Relaxed structures from a DFT study of interstitial F near the interface of amorphous HfO2 on amorphous InGaZn4O7

They can include metastable forms and reference structures, such as a clean host or a free molecule. Learned potentials proposed many of the starting structures, and made any amorphous part.

A periodic cell (FGa11Hf40In11O157Zn44, charge +1), relaxed in r2SCAN:
264
Lattice="11 0 0 0 11 0 0 0 26.5684" pbc="T T T"
O 4.401 8.603 0.131
O 10.947 7.11 0.561
O 2.953 6.466 0.67
In 1.45 2.519 0.855
O 6.758 8.943 0.946
O 9.711 9.482 0.892
Zn 7.351 7.094 1.132
Zn 0.136 10.784 1.052
O 6.183 5.534 1.318
O 1.889 9.977 1.339
Zn 5.926 1.778 1.44
O 1.272 4.476 1.491
Zn 2.871 8.362 1.463
O 5.189 10.969 1.51
In 7.985 10.485 1.618
O 10.852 1.56 2.032
Zn 4.428 6.003 1.98
Zn 3.328 0.062 2.109
Zn 10.16 7.911 2.196
O 7.799 1.43 2.311
O 2.632 1.855 2.464
Zn 5.523 9.126 2.545
O 5.403 3.238 2.563
O 8.897 4.113 2.681
Zn 6.93 4.359 2.708
Ga 9.296 2.347 2.797
O 8.419 7.239 2.792
O 4.223 7.783 2.877
Zn 1.472 5.156 3.247
O 3.465 5.387 3.596
O 7.037 9.941 3.59
Zn 0.991 1.835 3.716
In 3.74 3.198 3.749
O 0.112 6.497 3.652
O 10.26 9.16 3.918
O 3.984 10.567 3.962
In 9.061 5.7 4.132
Zn 5.77 0.216 4.402
O 9.964 1.869 4.528
O 1.723 3.506 4.462
O 2.185 8.366 4.53
Zn 8.213 8.72 4.523
O 7.096 4.87 4.613
Ga 3.589 7.011 4.631
Zn 10.162 10.932 4.728
Ga 0.413 7.941 4.772
O 5.041 2.058 5.025
O 1.276 0.296 5.064
Ga 2.743 10.032 5.146
Zn 6.409 3.334 5.489
O 8.274 7.174 5.677
O 5.059 7.384 5.691
O 10.061 4.94 5.875
Zn 1.067 4.663 5.96
Zn 9.577 3.044 6.15
Zn 6.528 6.139 6.088
O 8.854 10.344 6.054
O 2.396 6.12 6.152
O 5.974 10.83 6.387
Ga 1.194 1.339 6.629
O 0.099 7.915 6.581
O 7.771 2.397 6.707
Zn 4.687 1.327 6.786
O 5.381 4.522 6.832
Zn 5.303 8.95 6.822
Ga 7.668 0.482 6.902
O 3.267 9.488 6.868
O 0.472 2.979 6.978
In 9.474 6.536 7.342
Zn 10.165 9.543 7.334
O 2.864 1.125 7.363
Zn 3.73 5.335 7.405
Zn 2.032 7.696 7.514
O 0.083 0.264 7.645
O 7.606 5.554 7.972
O 6.272 8.367 8.419
O 5.207 2.063 8.524
In 6.541 3.709 8.451
Ga 2.667 10.472 8.47
O 7.698 0.269 8.708
O 2.659 4.239 8.721
O 3.525 6.937 8.697
O 9.37 8.371 8.72
Zn 0.587 3.808 8.813
O 10.673 5.52 8.758
O 1.495 9.068 8.863
Zn 3.253 2.426 9.211
Ga 0.17 0.932 9.383
Zn 5.782 0.576 9.611
In 6.723 6.536 9.602
O 4.198 10.306 9.623
O 1.985 0.784 9.748
O 10.183 2.448 9.679
Zn 4.551 8.364 9.659
In 7.722 9.396 9.824
O 5.324 4.979 10.044
In 10.912 8.901 10.243
Zn 8.385 1.484 10.282
In 3.243 5.604 10.344
O 7.305 3.172 10.431
O 10.134 10.818 10.358
Ga 10.265 5.916 10.481
F 1.432 3.166 10.609
O 8.418 6.129 10.873
O 6.258 8.106 10.938
O 6.987 0.089 11.069
O 4.019 2.165 11.075
O 0.547 7.108 11.058
Zn 5.532 3.414 11.367
In 3.317 0.104 11.518
O 3.744 7.434 11.492
O 8.991 8.872 11.509
Zn 8.402 4.285 11.636
Zn 10.729 2.624 11.685
O 10.417 4.57 11.746
O 1.604 9.948 12.003
Zn 2.041 8.078 12.107
O 2.488 4.926 12.209
Zn 9.446 10.659 12.211
O 9.083 1.612 12.294
Zn 2.614 2.879 12.293
Zn 8.243 7.414 12.511
Ga 5.177 8.062 12.539
O 4.789 9.888 12.59
Zn 6.487 10.849 12.905
O 0.976 1.888 13.009
Zn 0.64 5.504 13.019
O 5.179 4.01 13.213
O 6.478 7.035 13.416
O 3.659 0.939 13.53
O 8.21 4.131 13.574
O 1.425 7.217 13.719
Zn 1.074 10.939 13.711
O 6.555 1.635 13.822
Zn 3.566 5.036 13.827
Ga 8.292 2.295 13.852
O 9.508 6.722 13.877
O 10.218 10.028 13.88
Zn 6.518 5.106 13.975
Zn 10.731 8.165 14.258
O 7.175 9.595 14.263
O 2.928 3.198 14.352
Zn 4.099 10.27 14.544
O 10.983 4.362 14.631
O 4.472 8.232 14.619
Hf 4.802 2.244 14.683
O 2.203 9.783 14.916
Hf 1.098 2.721 14.978
O 9.343 1.58 15.192
Hf 9.298 5.293 15.316
Hf 2.543 7.742 15.399
Hf 8.748 10.353 15.356
O 3.072 5.79 15.52
Hf 6.52 7.867 15.499
O 0.969 0.871 15.614
O 7.272 5.923 15.608
O 4.768 0.701 16.018
O 5.059 3.787 16.055
O 0.614 7.973 16.111
O 8.448 8.379 16.121
O 8.21 3.8 16.244
O 7.539 0.49 16.529
O 10.23 10.028 16.636
O 1.846 3.31 16.805
Hf 1.302 10.283 16.871
O 5.381 6.583 17
O 5.831 9.123 16.954
O 9.817 6.045 17.122
Hf 8.742 2.091 17.21
Hf 3.379 4.637 17.195
O 2.881 8.757 17.189
Hf 6.606 4.735 17.367
Hf 10.078 8.047 17.446
Hf 5.846 0.077 17.649
O 1.947 0.697 18.087
O 10.265 3.527 18.065
Hf 4.471 7.929 18.176
O 10.156 1.046 18.307
O 7.239 2.86 18.317
O 2.995 6.244 18.387
Hf 0.912 2.309 18.52
O 4.907 4.275 18.532
O 0.326 9.379 18.638
O 7.687 5.82 18.752
O 8.749 8.649 18.925
O 7.496 0.271 18.997
O 4.742 9.876 18.963
O 5.091 1.487 19.211
O 2.332 3.803 19.216
Hf 9.576 5.113 19.188
O 0.288 6.827 19.343
Hf 9.357 10.595 19.563
O 5.622 7.412 19.831
Hf 4.195 3.22 20.105
Hf 1.842 5.668 20.121
Hf 7.208 1.976 20.283
Hf 7.656 7.657 20.289
O 8.648 3.623 20.371
Hf 1.058 8.759 20.372
O 0.636 1.987 20.524
O 2.394 10.298 20.576
Hf 4.359 10.955 20.559
O 10.945 4.656 20.746
O 2.724 7.562 20.696
O 8.976 1.113 20.844
O 8.97 6.378 20.966
O 5.909 3.386 21.123
O 10.874 10.331 21.055
O 3.339 1.654 21.199
O 3.587 4.99 21.214
O 8.349 9.505 21.292
O 6.171 0.506 21.425
Hf 10.009 2.729 21.57
Hf 4.693 7.357 21.672
Hf 1.585 0.704 21.853
O 4.716 9.424 21.895
O 10.963 7.968 22.063
O 6.714 7.963 22.159
O 1.402 5.906 22.337
Hf 10.228 5.89 22.489
O 5.783 5.862 22.642
O 7.892 2.529 22.702
Hf 6.619 10.016 22.69
Hf 9.908 9.842 22.858
O 10.84 1.144 22.957
O 1.752 3.229 22.968
Hf 6.543 4.039 22.973
O 1.605 9.723 23.035
O 10.324 3.925 23.208
Hf 2.965 4.669 23.162
O 3.586 7.234 23.376
O 8.295 5.445 23.497
Hf 1.562 7.7 23.451
O 4.636 3.468 23.641
O 8.298 10.861 23.567
O 2.367 0.973 23.808
O 8.858 8.227 23.773
Hf 7.113 7.068 24.103
O 5.744 0.601 24.239
Hf 0.559 2.454 24.493
O 10.98 6.718 24.484
O 6.083 8.884 24.5
Hf 7.754 1.461 24.665
O 10.768 9.678 24.772
Hf 4.064 1.864 24.85
Zn 9.141 4.101 24.881
O 2.469 5.643 24.885
O 7.178 3.541 24.995
O 9.54 2.113 25.125
Hf 1.841 10.412 25.052
O 5.607 6.095 25.259
O 2.16 8.388 25.275
Hf 3.908 7.133 25.49
O 2.422 2.892 25.605
O 0.002 4.09 25.741
Hf 9.857 8.088 25.653
O 3.685 0.019 25.768
O 8.172 7.02 25.927
O 0.801 0.891 26.051
Hf 5.572 10.163 26.062
O 7.313 0.342 26.323
Zn 5.92 4.397 26.276
O 5.153 2.593 26.385
Hf 1.092 5.638 26.421

A periodic cell (FGa11Hf40In11O157Zn44, charge +1), relaxed in r2SCAN:
264
Lattice="11 0 0 0 11 0 0 0 26.5684" pbc="T T T"
O 4.405 8.597 0.126
O 10.951 7.11 0.565
O 2.951 6.464 0.666
In 1.44 2.525 0.851
O 6.757 8.947 0.941
O 9.709 9.482 0.901
Zn 0.125 10.792 1.045
Zn 7.346 7.098 1.125
O 6.17 5.547 1.312
O 1.884 9.98 1.308
Zn 5.906 1.78 1.447
Zn 2.862 8.363 1.443
O 1.271 4.482 1.486
O 5.176 10.969 1.513
In 7.982 10.491 1.616
O 10.835 1.567 2.02
Zn 4.418 6.009 1.986
Zn 3.314 0.057 2.117
Zn 10.171 7.918 2.204
O 7.779 1.439 2.304
O 2.612 1.849 2.464
O 5.37 3.261 2.54
Zn 5.515 9.127 2.527
O 8.874 4.126 2.662
Zn 6.908 4.365 2.7
Ga 9.278 2.36 2.779
O 8.415 7.255 2.781
O 4.205 7.797 2.869
Zn 1.458 5.182 3.231
O 3.445 5.409 3.608
O 7.027 9.949 3.581
Zn 0.968 1.841 3.714
In 3.717 3.208 3.737
O 0.102 6.52 3.654
O 10.245 9.168 3.939
O 3.955 10.569 3.978
In 9.035 5.711 4.116
Zn 5.754 0.208 4.393
O 1.704 3.521 4.434
O 9.943 1.886 4.509
O 2.164 8.365 4.546
Zn 8.199 8.715 4.482
O 7.07 4.884 4.603
Ga 3.576 7.033 4.628
Zn 10.14 10.951 4.72
Ga 0.393 7.945 4.807
O 5.03 2.053 4.989
O 1.25 0.307 5.082
Ga 2.715 10.034 5.166
Zn 6.389 3.336 5.463
O 8.243 7.198 5.655
O 5.048 7.402 5.671
O 10.031 4.969 5.846
Zn 1.028 4.682 5.912
Zn 9.562 3.075 6.124
Zn 6.486 6.138 6.093
O 8.861 10.41 6.083
O 2.36 6.104 6.207
O 5.973 10.846 6.385
Ga 1.181 1.367 6.639
O 0.079 7.937 6.616
Zn 4.663 1.331 6.745
O 7.761 2.432 6.712
O 5.34 4.472 6.803
Zn 5.294 8.962 6.807
Ga 7.652 0.518 6.927
O 0.445 3.004 6.935
O 3.246 9.482 6.882
In 9.406 6.589 7.327
Zn 10.153 9.589 7.337
O 2.854 1.115 7.367
Zn 3.715 5.287 7.412
Zn 2.037 7.639 7.618
O 0.138 0.277 7.718
O 7.501 5.606 7.906
In 6.568 3.709 8.42
O 6.312 8.393 8.376
O 5.218 2.075 8.469
Ga 2.65 10.455 8.472
O 3.663 6.895 8.65
O 7.684 0.329 8.739
Zn 0.667 4.032 8.72
O 9.334 8.456 8.732
O 2.656 4.125 8.784
O 10.307 5.424 8.763
O 1.5 9.049 8.944
Zn 3.303 2.366 9.182
Ga 0.266 1.002 9.428
Zn 5.705 0.621 9.601
In 6.75 6.524 9.625
Zn 4.566 8.34 9.584
O 4.199 10.269 9.594
O 2.065 0.798 9.807
O 10.776 2.68 9.82
In 7.605 9.434 9.802
F 1.369 6.16 9.903
O 5.377 4.93 10.049
In 10.814 9.037 10.232
Zn 8.267 1.406 10.428
O 7.398 3.182 10.397
In 3.315 5.552 10.364
O 10.098 10.994 10.379
Ga 10.384 6.028 10.492
O 8.431 6.183 10.895
O 6.119 8.086 10.884
O 4.08 2.142 11.033
O 6.832 0.14 11.083
Zn 5.598 3.392 11.364
In 3.36 0.026 11.51
O 0.024 7.461 11.501
O 8.765 9.068 11.521
Zn 8.485 4.346 11.601
O 3.654 7.325 11.592
O 10.505 4.638 11.741
Zn 10.795 2.699 11.762
Zn 1.917 8.034 12.04
O 1.606 9.954 12.009
O 2.49 4.682 12.177
O 9.113 1.671 12.291
Zn 9.466 10.716 12.261
Zn 2.792 2.703 12.425
Zn 8.306 7.466 12.49
Ga 5.122 8.005 12.542
O 4.761 9.832 12.632
Zn 6.468 10.806 12.931
O 1.039 1.918 12.99
Zn 0.72 5.423 13.058
O 5.2 3.984 13.214
O 6.493 7.046 13.386
O 3.725 0.994 13.461
O 8.236 4.149 13.544
O 1.482 7.125 13.725
Zn 1.091 10.912 13.708
O 6.601 1.619 13.843
Zn 3.555 4.993 13.805
Ga 8.312 2.324 13.866
Zn 6.543 5.131 13.919
O 9.441 6.756 13.939
O 10.232 10.004 13.881
Zn 10.776 8.118 14.168
O 7.165 9.593 14.296
O 2.968 3.168 14.463
O 10.983 4.34 14.639
Zn 4.11 10.268 14.561
Hf 4.862 2.234 14.718
O 4.492 8.185 14.652
O 2.236 9.753 14.905
Hf 1.114 2.709 15.01
O 9.37 1.58 15.187
Hf 9.295 5.296 15.312
Hf 2.569 7.712 15.395
Hf 8.758 10.337 15.365
O 3.098 5.754 15.514
Hf 6.523 7.856 15.488
O 0.999 0.842 15.574
O 7.26 5.91 15.603
O 4.78 0.656 16.005
O 5.095 3.758 16.083
O 0.621 7.975 16.082
O 8.448 8.389 16.146
O 8.206 3.789 16.23
O 7.556 0.484 16.538
O 10.248 10.035 16.64
O 1.82 3.307 16.837
Hf 1.319 10.256 16.855
O 5.385 6.554 17.02
O 5.842 9.097 16.969
O 9.82 6.035 17.125
Hf 8.754 2.091 17.203
Hf 3.387 4.616 17.196
O 2.886 8.732 17.193
Hf 6.61 4.73 17.366
Hf 10.09 8.04 17.424
Hf 5.86 0.047 17.657
O 1.939 0.684 18.073
O 10.264 3.515 18.072
Hf 4.475 7.909 18.179
O 10.151 1.037 18.317
O 7.251 2.841 18.317
O 2.991 6.215 18.381
Hf 0.908 2.289 18.538
O 4.911 4.26 18.54
O 0.348 9.353 18.627
O 7.696 5.814 18.764
O 8.776 8.627 18.934
O 7.489 0.233 19.01
O 4.739 9.86 18.965
O 5.096 1.471 19.21
O 2.337 3.777 19.236
Hf 9.586 5.108 19.192
O 0.296 6.802 19.354
Hf 9.358 10.575 19.566
O 5.63 7.398 19.832
Hf 4.2 3.203 20.11
Hf 1.849 5.648 20.123
Hf 7.211 1.962 20.275
Hf 7.665 7.637 20.283
O 8.65 3.612 20.377
Hf 1.065 8.739 20.365
O 0.636 1.968 20.537
O 2.399 10.28 20.581
Hf 4.363 10.94 20.563
O 2.736 7.546 20.686
O 8.976 1.1 20.843
O 10.949 4.637 20.755
O 8.978 6.364 20.975
O 5.917 3.368 21.127
O 10.879 10.313 21.051
O 3.342 1.635 21.205
O 3.6 4.98 21.219
O 8.354 9.494 21.296
O 6.175 0.496 21.428
Hf 10.006 2.717 21.575
Hf 4.701 7.343 21.67
Hf 1.588 0.684 21.859
O 4.725 9.409 21.895
O 10.971 7.954 22.067
O 6.723 7.948 22.156
O 1.411 5.896 22.339
Hf 10.238 5.877 22.491
O 5.794 5.849 22.642
O 7.906 2.519 22.71
Hf 6.63 10.001 22.684
Hf 9.918 9.83 22.86
O 10.841 1.127 22.963
O 1.76 3.219 22.968
Hf 6.549 4.026 22.972
O 1.603 9.715 23.045
O 10.332 3.911 23.215
Hf 2.972 4.658 23.163
O 3.593 7.23 23.376
O 8.305 5.431 23.505
Hf 1.568 7.69 23.454
O 4.642 3.458 23.64
O 8.305 10.848 23.57
O 2.365 0.963 23.815
O 8.867 8.214 23.773
Hf 7.12 7.058 24.1
O 5.748 0.597 24.24
Hf 0.565 2.444 24.491
O 10.987 6.708 24.492
O 6.093 8.877 24.498
Hf 7.757 1.448 24.664
Hf 4.065 1.855 24.846
O 10.768 9.673 24.783
Zn 9.144 4.088 24.884
O 2.476 5.637 24.882
O 7.18 3.529 24.998
O 9.543 2.108 25.131
Hf 1.841 10.403 25.066
O 5.612 6.086 25.253
O 2.161 8.377 25.28
Hf 3.916 7.125 25.488
O 2.427 2.886 25.605
O 0.008 4.08 25.744
Hf 9.859 8.082 25.658
O 3.69 0.012 25.765
O 8.175 7.014 25.927
O 0.801 0.891 26.05
Hf 5.576 10.156 26.057
O 7.315 0.334 26.321
Zn 5.919 4.394 26.276
O 5.156 2.59 26.38
Hf 1.092 5.641 26.412

A periodic cell (FGa11Hf40In11O157Zn44, charge -1), relaxed in r2SCAN:
264
Lattice="11 0 0 0 11 0 0 0 26.5684" pbc="T T T"
O 4.401 8.579 0.122
O 10.965 7.081 0.553
O 2.959 6.437 0.651
In 1.499 2.49 0.816
O 6.782 8.929 0.91
O 9.729 9.46 0.892
Zn 0.159 10.761 1.038
Zn 7.362 7.073 1.115
O 6.195 5.512 1.312
Zn 5.928 1.751 1.407
Zn 2.875 8.331 1.448
O 1.879 9.936 1.424
O 1.292 4.443 1.457
O 5.19 10.94 1.509
In 7.996 10.471 1.587
O 10.885 1.544 2.012
Zn 4.446 5.983 1.958
Zn 3.341 0.027 2.116
Zn 10.184 7.893 2.183
O 7.829 1.403 2.311
O 2.657 1.834 2.442
Zn 5.546 9.099 2.508
O 5.439 3.194 2.568
O 8.932 4.088 2.666
Zn 6.956 4.329 2.686
Ga 9.327 2.323 2.775
O 8.445 7.215 2.78
O 4.242 7.76 2.864
Zn 1.495 5.121 3.215
O 3.48 5.363 3.578
O 0.141 6.462 3.642
O 7.057 9.912 3.573
Zn 1.02 1.804 3.691
In 3.774 3.169 3.727
O 10.289 9.129 3.909
O 4.002 10.556 3.974
In 9.078 5.671 4.118
Zn 5.798 0.192 4.383
O 1.753 3.474 4.442
O 9.994 1.844 4.512
O 2.209 8.332 4.534
Zn 8.233 8.669 4.469
O 7.124 4.853 4.604
Ga 3.618 6.984 4.611
Zn 10.183 10.905 4.703
Ga 0.436 7.907 4.763
O 5.069 2.026 5.022
O 1.292 0.264 5.054
Ga 2.763 10.002 5.144
Zn 6.419 3.323 5.461
O 8.32 7.16 5.665
O 5.08 7.357 5.678
Zn 1.093 4.63 5.938
O 10.089 4.911 5.86
Zn 9.604 3.018 6.128
Zn 6.553 6.121 6.07
O 8.897 10.339 6.051
O 2.422 6.076 6.151
O 6.012 10.8 6.376
Ga 1.221 1.31 6.617
O 0.134 7.891 6.574
O 7.797 2.378 6.698
Zn 4.723 1.299 6.777
O 5.388 4.475 6.832
Zn 5.338 8.925 6.802
Ga 7.701 0.462 6.891
O 3.298 9.446 6.86
O 0.502 2.95 6.962
O 2.896 1.083 7.331
In 9.505 6.512 7.322
Zn 10.2 9.523 7.318
Zn 3.742 5.288 7.407
Zn 2.065 7.664 7.506
O 0.126 0.239 7.655
O 7.64 5.526 7.955
In 6.576 3.675 8.42
O 6.295 8.334 8.409
O 5.247 2.022 8.517
Ga 2.711 10.439 8.454
O 7.745 0.248 8.699
O 10.697 5.485 8.742
O 3.546 6.886 8.696
O 9.404 8.356 8.709
Zn 0.618 3.768 8.822
O 2.646 4.187 8.758
O 1.532 9.044 8.857
Zn 3.299 2.392 9.222
Ga 0.235 0.917 9.389
Zn 5.841 0.554 9.619
In 6.756 6.499 9.583
Zn 4.586 8.326 9.638
O 4.257 10.274 9.588
O 2.051 0.76 9.728
O 10.268 2.446 9.678
In 7.752 9.365 9.807
O 5.356 4.945 10.023
In 10.944 8.895 10.236
Zn 8.452 1.478 10.257
O 7.357 3.155 10.403
In 3.281 5.558 10.351
O 10.189 10.823 10.374
Ga 10.299 5.888 10.464
F 1.498 3.042 10.747
O 8.456 6.098 10.857
O 6.338 8.062 10.937
O 0.584 7.084 11.023
O 7.065 0.067 11.076
O 4.087 2.15 11.057
Zn 5.587 3.397 11.352
In 3.402 0.086 11.497
O 3.814 7.406 11.458
O 9.034 8.848 11.487
Zn 8.448 4.26 11.63
O 10.467 4.556 11.748
Zn 10.796 2.607 11.759
O 1.676 9.922 11.927
Zn 2.105 8.054 12.018
O 2.515 4.917 12.218
Zn 9.388 10.653 12.19
O 9.124 1.634 12.276
Zn 2.703 2.804 12.387
Zn 8.243 7.396 12.478
Ga 5.216 8.083 12.522
O 4.825 9.883 12.54
Zn 6.485 10.855 12.912
Zn 0.689 5.541 13.001
O 0.981 1.835 13.192
O 5.209 4.026 13.179
O 6.476 7.041 13.433
O 3.738 1.005 13.482
O 8.233 4.139 13.566
Zn 1.06 10.879 13.567
O 1.457 7.303 13.659
O 6.584 1.645 13.799
Ga 8.315 2.3 13.836
Zn 3.603 5.071 13.818
O 9.524 6.728 13.841
O 10.235 10.041 13.844
Zn 6.531 5.1 14.011
Zn 10.736 8.174 14.245
O 7.223 9.606 14.262
O 2.97 3.245 14.395
O 0.037 4.417 14.645
O 4.482 8.343 14.627
Zn 4.085 10.361 14.589
Hf 4.843 2.276 14.67
O 2.108 10.02 15.014
Hf 1.135 2.805 15.059
O 9.331 1.539 15.159
Hf 9.324 5.329 15.314
Hf 2.551 7.858 15.351
Hf 8.797 10.355 15.37
O 3.13 5.926 15.469
Hf 6.552 7.9 15.492
O 7.309 5.949 15.617
O 4.812 0.765 16.039
O 5.158 3.869 15.992
O 0.628 7.865 16.058
O 8.489 8.381 16.126
O 8.274 3.803 16.218
O 0.797 1.302 16.269
O 7.612 0.457 16.59
O 10.331 10.006 16.586
O 1.975 3.524 16.828
O 5.371 6.569 16.994
O 5.876 9.133 16.96
Hf 1.355 10.404 16.994
O 9.828 6.044 17.127
Hf 8.836 2.096 17.199
Hf 3.498 4.804 17.157
O 2.91 8.8 17.159
Hf 6.668 4.71 17.361
Hf 10.159 8.046 17.441
Hf 5.888 0.101 17.673
O 10.305 3.515 18.048
Hf 4.498 7.957 18.159
O 2.156 0.666 18.29
O 7.297 2.827 18.288
O 10.159 1 18.352
Hf 1.013 2.288 18.367
O 3.043 6.303 18.436
O 4.958 4.27 18.505
O 0.439 9.346 18.611
O 7.709 5.814 18.739
O 8.814 8.642 18.929
O 4.755 9.891 18.95
O 7.467 0.236 19.066
O 5.129 1.499 19.215
Hf 9.608 5.114 19.17
O 2.337 3.797 19.259
O 0.296 6.801 19.31
Hf 9.337 10.606 19.594
O 5.634 7.426 19.821
Hf 4.203 3.217 20.075
Hf 1.838 5.638 20.144
Hf 7.217 1.981 20.321
Hf 7.677 7.664 20.282
O 0.652 1.974 20.449
O 8.678 3.613 20.354
Hf 1.073 8.75 20.399
O 2.418 10.266 20.637
Hf 4.368 10.955 20.558
O 10.955 4.659 20.736
O 2.695 7.537 20.777
O 8.978 1.11 20.877
O 8.978 6.369 20.943
O 10.873 10.31 21.04
O 5.912 3.412 21.105
O 3.364 1.657 21.183
O 3.592 4.974 21.234
O 8.348 9.49 21.299
O 6.162 0.506 21.447
Hf 10.07 2.723 21.513
Hf 4.705 7.327 21.674
Hf 1.59 0.737 21.81
O 4.74 9.405 21.869
O 10.962 7.919 22.048
O 6.729 7.938 22.155
O 1.402 5.847 22.349
Hf 10.202 5.867 22.492
O 7.825 2.497 22.679
O 5.767 5.853 22.656
Hf 6.623 9.997 22.69
O 10.845 1.12 22.926
O 1.712 3.143 22.885
Hf 9.932 9.828 22.867
Hf 6.536 4.027 22.988
O 1.529 9.678 23.027
O 10.302 3.895 23.185
Hf 2.927 4.572 23.153
O 3.617 7.289 23.388
Hf 1.582 7.652 23.428
O 8.29 5.444 23.462
O 4.624 3.424 23.621
O 8.307 10.84 23.562
O 2.392 0.917 23.77
O 8.877 8.208 23.77
Hf 7.121 7.046 24.097
O 5.736 0.56 24.24
Hf 0.521 2.426 24.472
O 10.988 6.697 24.478
O 6.099 8.866 24.498
Hf 7.763 1.464 24.637
Hf 4.073 1.819 24.844
O 2.476 5.634 24.842
O 10.741 9.695 24.801
Zn 9.137 4.101 24.894
O 7.182 3.534 24.99
Hf 1.831 10.383 25.009
O 9.548 2.059 25.107
O 5.615 6.078 25.261
O 2.138 8.364 25.268
O 2.395 2.897 25.522
Hf 3.922 7.116 25.474
Hf 9.868 8.066 25.647
O 10.988 4.083 25.716
O 3.668 10.981 25.771
O 8.2 6.981 25.914
O 0.831 0.869 26.045
Hf 5.574 10.145 26.058
O 7.294 0.361 26.32
Zn 5.909 4.356 26.276
O 5.084 2.569 26.381
Hf 1.1 5.616 26.389
